The (110) surface of Li₂NiIn (#216) (4.3 Å film) was studied in r2SCAN, where its density of states N(E) averaged over approximately EF ± 0.2 eV equals 0.440 states/eV per atom.
The (100) surface of Mg₂Y₂Cu (#72) (12.7 Å film) was studied in HSE12, where its density of states N(E) averaged over approximately EF ± 0.2 eV equals 0.640 states/eV per atom.
Within HISS, a slab cut parallel to the (010) plane of PtCoGe (about 9 Å thick (on the ordered crystal's own axes), with Ir for the outermost Co) is found to have a density of states N(E) averaged over approximately EF ± 0.2 eV of 0.339 states/eV per atom.
The (100) surface of Ag₄Al₃ (#71) (4.6 Å film) was studied in v2-sregTM (remark: doubtful), where its density of states N(E) averaged over approximately EF ± 0.2 eV equals 0.490 states/eV per atom.
The (110) surface of Ca₃ZrPd₄ (#123) (12.0 Å film) was studied in PBEsol (remark: doubtful), where its density of states N(E) averaged over approximately EF ± 0.2 eV equals 0.554 states/eV per atom.
Within PBEsol, the (100) surface of SrPdZnSn2 (P4/nmm) (6.8 Å film) (remark: doubtful) is found to have a density of states N(E) averaged over approximately EF ± 0.2 eV of 0.645 states/eV per atom.
Within PBEsol, the (100) surface of KRh2As2 (I4/mmm) (7.9 Å film) is found to have a density of states N(E) averaged over approximately EF ± 0.2 eV of 0.693 states/eV per atom.
YPt₂Al (#194) was studied in r2SCAN, where its density of states N(E) averaged over approximately EF ± 0.2 eV equals 0.496 states/eV per atom.
Within WC, the (001) surface of ZrTi₂Nb₆ (#12) (14.0 Å film) is found to have a density of states N(E) averaged over approximately EF ± 0.2 eV of 1.607 states/eV per atom.
Within PBEsol, the (001) surface of V₂MoGe₆ (#21) (13.2 Å film) is found to have a density of states N(E) averaged over approximately EF ± 0.2 eV of 0.698 states/eV per atom, a spin polarisation near the Fermi level of -0.19 % and a maximum local spin moment of 1.240 Bohr magnetons.
Within HSE06, the (110) surface of V3Rh2Pt (P4/mmm) (5.7 Å film) is found to have a density of states N(E) averaged over approximately EF ± 0.2 eV of 0.751 states/eV per atom.
Within PBEsol, the (100) surface of BaVNiAs₂ (#119) (5.9 Å film) is found to have a density of states N(E) averaged over approximately EF ± 0.2 eV of 0.732 states/eV per atom, a spin polarisation near the Fermi level of 39.86 % and a maximum local spin moment of 1.555 Bohr magnetons.
Within LDA, the (100) surface of V3Si2 (P4/mbm) (12.6 Å film) is found to have a density of states N(E) averaged over approximately EF ± 0.2 eV of 0.856 states/eV per atom.
A slab cut parallel to the (010) plane of Ca₂AlSi (about 11 Å thick (on the ordered crystal's own axes), with Li for the outermost Ca) was studied in PBEsol, where its density of states N(E) averaged over approximately EF ± 0.2 eV equals 0.535 states/eV per atom.
The (11-20) surface of Nb2AuC (R3m) (4.7 Å film) was studied in HSE06, where its density of states N(E) averaged over approximately EF ± 0.2 eV equals 0.536 states/eV per atom.
Within BEEF-vdW, the (001) surface of Co₂Ni (#141) (10.3 Å film) is found to have a density of states N(E) averaged over approximately EF ± 0.2 eV of 1.113 states/eV per atom and a maximum local spin moment of 1.884 Bohr magnetons.
Within r2SCAN, Hf5MnFe4 (P4/mmm) is found to have a density of states N(E) averaged over approximately EF ± 0.2 eV of 0.318 states/eV per atom.
A slab cut parallel to the (001) plane of WCr₂ (about 13 Å thick, with Mn for the outermost Cr) was studied in r2SCAN, where its density of states N(E) averaged over approximately EF ± 0.2 eV equals 0.692 states/eV per atom.
Within r2SCAN, the (110) surface of L21 ScPd₂Ga (20.0 Å film) is found to have a density of states N(E) averaged over approximately EF ± 0.2 eV of 0.498 states/eV per atom.
A nanosheet of MoReS₃Se (#10) (4 layers) was studied in LDA, where its density of states N(E) averaged over approximately EF ± 0.2 eV equals 0.503 states/eV per atom.
Within HISS, the (10-10) surface of La₂Cu₃Ga₆ (#189) (6.6 Å film) is found to have a density of states N(E) averaged over approximately EF ± 0.2 eV of 0.589 states/eV per atom.
Within HSE06, the (100) surface of CaScTiPt₂ (#119) (8.7 Å film) is found to have a density of states N(E) averaged over approximately EF ± 0.2 eV of 0.757 states/eV per atom.
Within LDA, the (001) surface of TaPd2 (I4/mmm) (12.5 Å film) is found to have a density of states N(E) averaged over approximately EF ± 0.2 eV of 0.719 states/eV per atom.
A slab cut parallel to the (001) plane of BaSr (about 10 Å thick, with Ca for the outermost Sr) was studied in LDA, where its density of states N(E) averaged over approximately EF ± 0.2 eV equals 1.329 states/eV per atom.